Calculated properties

According to HSE06 (relaxed in HSE06), substitutional Cl at the O site in a-InGaZnO with In:Ga:Zn = 3:2:1 (at an O site with original Ga–O bonds of 1.88 and 1.89 Å and In–O bonds of 2.25 and 2.29 Å) (remark: a learned potential made the glass; not checked against measurements; one site in one model) has a (-1/+1) defect level below the bottom of the conduction band of -0.22 eV. According to HSE06, F on O's site in amorphous In-Ga oxide (In:Ga = 1:5) (at an O site originally bonded to Ga at 1.87 Å, Ga at 1.91 Å, Ga at 1.92 Å) (remark: a learned potential made the glass; not checked against measurements; one site in one model; includes a lasting rearrangement of the glass) has a (-1/+1) defect level below the bottom of the conduction band of -0.75 eV. At the HSE06 level, N on O's site in amorphous In-Ga-Zn oxide (In:Ga:Zn = 2:3:1) (mean over sites) (remark: a learned potential made the glass; not checked against measurements, and a related check on crystals missed; a single hole may be bound too weakly) shows a (0/+1) defect level below the bottom of the conduction band of 0.88 eV, a (-1/0) defect level below the bottom of the conduction band of 1.17 eV, a (0/+1) defect level above the top of the valence band of 1.77 eV and a (-1/0) defect level above the top of the valence band of 1.47 eV. At the HSE06 level, interstitial O in amorphous InGaZnO4 (at a site where it rests at charge 0 as a peroxide ion, with O bonded to In at 2.12 Å, In at 2.16 Å, and O bonded to In at 2.11 Å) (remark: a learned potential made the glass; not checked against measurements, and a related check on crystals missed; a single hole may be bound too weakly; one site in one model) shows a (-1/0) defect level below the bottom of the conduction band of 0.94 eV, a (-2/-1) defect level below the bottom of the conduction band of 1.20 eV, a (-1/0) defect level above the top of the valence band of 1.63 eV and a (-2/-1) defect level above the top of the valence band of 1.36 eV. According to HSE06, silicon on the boron site in freestanding monolayer h-BN (remark: the conduction band edge is a weakly bound state; such values missed their lab check) has a (0/+1) defect level below the bottom of the conduction band of 4.03 eV and a (-1/0) defect level below the bottom of the conduction band of 1.28 eV. At the DD-PBE0 level, O-vacancy defect in a-In-Ga-Zn-O of metal composition In:Ga:Zn = 5:1:3 (atomic) (structure 2, 168 atoms per cell) (remark: a learned potential made the glass; not checked against measurements) shows an energy of the conduction band minimum relative to the (+2/0) transition level, between each charge state's most favourable site of -0.13 eV. At the HISS level, interstitial O in a non-crystalline In-Ga-Zn mixed oxide (In:Ga:Zn = 1:4:1 by moles of metal) (site geometry at q = 0: peroxide, O(1)–Ga 1.92, 1.95 Å, O(2)–Ga 2.03 Å, O(2)–Zn 2.06 Å) (remark: a learned potential made the glass; not checked against measurements, and a related check on crystals missed; a single hole may be bound too weakly; one site in one model) shows a (-1/0) defect level below the bottom of the conduction band of 1.04 eV, a (-2/-1) defect level below the bottom of the conduction band of 1.71 eV, a (-1/0) defect level above the top of the valence band of 2.95 eV and a (-2/-1) defect level above the top of the valence band of 2.29 eV. According to DD-PBE0, F on O's site in amorphous In-Zn oxide (In:Zn = 5:1) (at an O site originally bonded to In at 2.08 Å, In at 2.17 Å, In at 2.28 Å, In at 2.29 Å) (remark: a learned potential made the glass; not checked against measurements; one site in one model) has a (-1/+1) defect level below the bottom of the conduction band of -0.44 eV. At the HISS level, vacant O site in amorphous In2O3 (structure 5, 180 atoms per cell) (remark: a learned potential made the glass; not checked against measurements) shows an energy of the conduction band minimum relative to the (+2/0) transition level, between each charge state's most favourable site of -0.50 eV. According to HSE06, O-vacancy defect in an a-In-Zn-O film composition of In:Zn = 2:1 (atomic) (structure 2, 168 atoms per cell) (remark: a learned potential made the glass; not checked against measurements; the RPA puts such levels lower in energy; the neutral vacancy may ionise in a larger cell) has an energy of the conduction band minimum relative to the (+2/0) transition level, between each charge state's most favourable site of -0.72 eV. According to HSE06 (relaxed in HSE06), interstitial H in amorphous Ga-Zn oxide (Ga:Zn = 2:1) (168-atom sample no. 5) (remark: a learned potential made the glass; not checked against measurements; the RPA puts such levels lower in energy) has a charge transition level ε(+1/-1) below the CBM using the lowest-energy site of each charge state (-1 state restricted to the hydride) of 0.29 eV and an energy of the conduction band minimum relative to the (+1/-1) transition level, between each charge state's most favourable site of 0.29 eV. According to HSE06, interstitial O in a non-crystalline In-Ga-Zn mixed oxide (In:Ga:Zn = 2:1:3 by moles of metal) (at a site where it rests at charge 0 as a peroxide ion, with O bonded to In at 2.16 Å, In at 2.25 Å, In at 2.29 Å, and O bonded to Zn at 2.07 Å, Zn at 2.10 Å) (remark: a learned potential made the glass; not checked against measurements, and a related check on crystals missed; a single hole may be bound too weakly; one site in one model; a lower form of another sort isn't counted) has a (-1/0) defect level below the bottom of the conduction band of 0.30 eV and a (-1/0) defect level above the top of the valence band of 1.93 eV.